AlN, O–S defect pair (O_{N}–S_{N}), charge +1, spin 1/2, about C1 symmetry, nucleus: Al with 4 N at 1.88 to 1.91 Å, 3.25 Å from the atom with the most spin
functional: r2SCAN on HSE06 geometries
remark: this charge is never the stable one
²⁷Al nuclear quadrupole coupling constant (NQCC): -1.51 MHz
Voronoi spin population of the atom: 0.010 electrons

alpha-Al2O3 (space group R-3c, No. 167), Ca–Cl defect pair (Ca_{Al}–Cl_{O}), charge +1, spin 1/2, about C1 symmetry, nucleus: Al with 6 O at 1.80 to 2.04 Å, 2.01 Å from the atom with the most spin
functional: DD-PBE0 on HSE06 geometries
²⁷Al nuclear quadrupole coupling constant (NQCC): 5.58 MHz
Voronoi spin population of the atom: -0.008 electrons

ordered Hf0.5Zr0.5O2 (space group Pc, No. 7), Al–N defect pair (Al_{Zr}–N_{O}), polar orthorhombic phase, Hf and Zr in alternate (001) planes, charge -1, spin 1/2, on the O site with 1 Hf and 2 Zr at a mean 2.11 Å, about C1 symmetry, nucleus: Al with 5 O at 1.92 to 2.06 Å and 1 N at 1.97 Å, part of the defect, 1.97 Å from the atom with the most spin
functional: DD-PBE0 on HSE06 geometries
²⁷Al nuclear quadrupole coupling constant (NQCC): -6.35 MHz
Voronoi spin population of the atom: -0.003 electrons

zircon-type HfSiO4, Al–Ti defect pair (Al_{Si}–Ti_{Hf}), charge 0, spin 1/2, about Cs symmetry, nucleus: Al with 4 O at 1.70 to 1.83 Å, part of the defect, 1.83 Å from the atom with the most spin
functional: r2SCAN on HSE06 geometries
remark: the sign means little, as η is near 1
²⁷Al nuclear quadrupole coupling constant (NQCC): 11.9 MHz